{"compound": "Ga5InSSe5", "space_group": "Cm", "system": "neutral selenium vacancy (V_Se) (site 1 of 5), 36-atom supercell, referenced to the pure elements", "method": "rVV10", "E_f [eV]": 2.71}
{"compound": "CuN3C3H4Cl", "space_group": "P-1", "system": "neutral copper interstitial (Cu_i), 24-atom supercell, referenced to the pure elements", "method": "rVV10", "E_f [eV]": 2.51}
{"compound": "ordered InAs0.5Sb0.5", "space_group": "Pm", "system": "neutral indium vacancy (V_In) (site 6 of 6), 24-atom supercell, referenced to the pure elements", "method": "PBEsol+D3(BJ)", "remark": "doubtful: it includes the strain energy of another functional's geometry", "E_f [eV]": 2.95}
{"compound": "zirconium copper gallium sulfide ZrCuGaS3", "space_group": "Cmcm", "system": "neutral copper antisite on the sulfur site (Cu_S) (3-fold site), 36-atom supercell, referenced to the pure elements", "method": "PBEsol", "E_f [eV]": 3.23}